r²SCAN+rVV10 predicts that Bi2SnMg in I-42d has a second-order elastic constant C11 of 46.1 GPa, a second-order elastic constant C12 of 30.1 GPa, a second-order elastic constant C13 of 30.1 GPa, a second-order elastic constant C33 of 47.4 GPa, a second-order elastic constant C44 of 19.2 GPa and a second-order elastic constant C66 of 17.2 GPa.

r²SCAN+rVV10 gives In2PbTe2Se2 in Cccm a formation enthalpy of -0.53 eV/atom.

r²SCAN gives TiZrCuS4 in Imma an electric field gradient Vzz at Cu of -1.21 ×10²¹ V/m², an asymmetry parameter of the electric field gradient at Cu of 0.73, an unsigned quadrupole coupling constant (QCC) of Cu of 6.42 MHz, a highest-frequency Cu NQR line of 3.49 MHz, an electric field gradient Vzz at Zr of 1.37 ×10²¹ V/m² and an asymmetry parameter of the electric field gradient at Zr of 0.37.

r²SCAN + SOC predicts that W2O11P2 in P21/m has a SOC-corrected r2SCAN band gap of 2.75 eV.

r²SCAN+U+rVV10 gives VCaRb2Cl6 in Fm-3m a cell volume per atom of 27.1 A^3/atom.

r²SCAN+rVV10 predicts that Ba4AgTe3 in Pmmm has an electric field gradient Vzz at Ag of -6.38 ×10²¹ V/m² and an asymmetry parameter of the electric field gradient at Ag of 0.09.

r²SCAN+rVV10 predicts that AuBa6N3 in P21/m has a density of states at the Fermi level of 0.33 per eV per atom.

r²SCAN predicts that AuPt2Sc in I4/mmm has a formation enthalpy of -0.93 eV/atom.

r²SCAN predicts that Al5AgPtCa in Imm2 has a cell volume per atom of 18.6 A^3/atom.

r²SCAN gives NiCu2Zn9 in P-1 an imaginary part of the interband dielectric function at 0.5 eV of 46, an imaginary part of the interband dielectric function at 0.75 eV of 18, an imaginary part of the interband dielectric function at 1 eV of 13, an imaginary part of the interband dielectric function at 1.25 eV of 15, an imaginary part of the interband dielectric function at 1.5 eV of 25 and an imaginary part of the interband dielectric function at 2 eV of 24.

r²SCAN predicts that Ag10Pd2Ca in Fmmm has a n(Pd 4d) per atom summed over filled states of 9.5, a centroid of the occupied Pd 4d PDOS (EF = 0) of -2.41 eV, a n(Ag 4d) per atom summed over filled states of 9.9 and a centroid of the occupied Ag 4d PDOS (EF = 0) of -4.72 eV.

r²SCAN gives NiLa2CaSr in P4/mmm a shortest La–Ni bond length of 2.77 Å, a shortest Ca–Ni bond length of 2.99 Å and a shortest Sr–Ca bond length of 3.92 Å.

r²SCAN+rVV10 predicts that AlScSe3 in Pnma has a second-order elastic constant C44 of 15.7 GPa, a second-order elastic constant C55 of 23.3 GPa and a second-order elastic constant C66 of 18.8 GPa.

r²SCAN predicts that Fe2La2Si2C in C2/m has a ⟨V_Bader⟩(La) of 21.6 Å³, a ⟨V_Bader⟩(Fe) of 13.9 Å³, a ⟨V_Bader⟩(Si) of 21.8 Å³ and a ⟨V_Bader⟩(C) of 13.6 Å³.

r²SCAN gives Al3Mg9La in C2/m a La-5d N(EF) per eV per La atom of 0.82, a La-4f N(EF) per eV per La atom of 0.13 and an Al-3p N(EF) per eV per Al atom of 0.33.

r²SCAN predicts that Ce2In in P63/mmc has a formation enthalpy of -0.42 eV/atom.

r²SCAN predicts that Sn4Cu4Tm3 in Immm has a Tm-5d N(EF) per eV per Tm atom of 0.34, a Cu-3d N(EF) per eV per Cu atom of 0.062, a Sn-5s N(EF) per eV per Sn atom of 0.011 and a Sn-5p N(EF) per eV per Sn atom of 0.16.

r²SCAN gives marcasite-type ruthenium diphosphide in Pnnm an energy above the ground-state hull of 0.0 meV per atom, a cohesive energy of 5.05 eV/atom and a density ρ of 6.19 g/cc. In experiments on it, the density is 6.256 g/cm³ (loellingite, 298 K).

r²SCAN gives InMg16Ba2 in R3m a K0 of 33 GPa.

r²SCAN+U gives FeH2P3O10 in P21/c a second-order elastic constant C11 of 80.0 GPa, a second-order elastic constant C12 of 20.7 GPa, a second-order elastic constant C13 of 8.3 GPa, a second-order elastic constant C22 of 86.8 GPa, a second-order elastic constant C23 of 13.8 GPa and a second-order elastic constant C33 of 69.5 GPa.

r²SCAN+U+rVV10 predicts that V2I3Br3 in Pm has a magnetic ordering temperature in the mean-field approximation of 41 K, a Weiss temperature θW of 22 K, a bandwidth of the spin-wave dispersion of 19 meV and a maximum magnon velocity of 4.6 km s⁻¹.

r²SCAN gives L12 Al3Ho an electric field gradient Vzz at Ho of 0.00 ×10²¹ V/m², an electric field gradient Vzz at Al of 2.11 ×10²¹ V/m², an asymmetry parameter of the electric field gradient at Al of 0.00, an unsigned quadrupole coupling constant (QCC) of Al of 7.47 MHz and a highest-frequency Al NQR line of 2.24 MHz.

r²SCAN predicts that bcc neodymium in Im-3m has a reflectance (λ = 450 nm) of 56 %, a reflectance (λ = 550 nm) of 55 %, a reflectance (λ = 633 nm) of 58 % and a reflectance (λ = 650 nm) of 58 %.

r²SCAN gives RaSr3Sn2 in Pmc21 a cell volume per atom of 41.1 A^3/atom.

r²SCAN+U predicts that ZnFeF5·2H2O in Imma has a second-order elastic constant C11 of 150 GPa, a second-order elastic constant C12 of 52.4 GPa, a second-order elastic constant C13 of 40.6 GPa, a second-order elastic constant C22 of 100 GPa, a second-order elastic constant C23 of 40.5 GPa and a second-order elastic constant C33 of 74.4 GPa.

r²SCAN gives Eu(SeO3)Br in Pnma a largest sphere-integrated spin magnetic moment of 5.98 Bohr magnetons and an E(best non-AM order) − E(best AM order) of -20 meV per magnetic atom.

r²SCAN gives Mg2NiCu4Zn in P4/mmm a mean net atomic charge of Mg from Bader analysis of 1.59 e, a mean net atomic charge of Ni from Bader analysis of -0.54 e, a mean net atomic charge of Cu from Bader analysis of -0.58 e and a mean net atomic charge of Zn from Bader analysis of -0.32 e.

r²SCAN+U predicts that NaMo2O13P3 in P21/c has a n(Mo 4d) per atom summed over filled states of 3.5, a DOS-weighted average of E − E_VBM over occupied Mo 4d states of -4.74 eV, a n(P 3p) per atom summed over filled states of 1.1, a DOS-weighted average of E − E_VBM over occupied P 3p states of -6.47 eV, a n(O 2p) per atom summed over filled states of 4.9 and a DOS-weighted average of E − E_VBM over occupied O 2p states of -4.13 eV.

r²SCAN predicts that HfZrRhZn in P4mm (remark: metallic, and in good metals electrons carry most of the heat) has a B/G ratio of 3.53, a speed of longitudinal sound waves of 4.40 km s⁻¹, a transverse elastic wave velocity vt of 2.00 km s⁻¹, a mean sound velocity vm of 2.25 km s⁻¹, a Debye temperature (ΘD) of 257 K and a κL,min of 0.69 W m⁻¹ K⁻¹.

r²SCAN shifted to the HSE06 gap predicts that LiFeAlH6 in P63 has a refractive index for 589 nm light polarised normal to the c axis of 2.09 and a refractive index at 589 nm for light polarized along c of 1.88.

r²SCAN predicts that Ni2IrZn8 in C2/m has a second-order elastic constant C44 of 80.7 GPa, a second-order elastic constant C55 of 27.6 GPa, a second-order elastic constant C66 of 89.9 GPa, a second-order elastic constant C15 of -6.7 GPa, a second-order elastic constant C25 of 25.7 GPa and a second-order elastic constant C35 of 6.8 GPa.

r²SCAN gives SnRh6Sb in Fm-3m a CIELAB lightness of 83, a redness (a*) of 0.00, a b* coordinate in CIELAB colour space of -2 and a metric chroma C*ab of 2.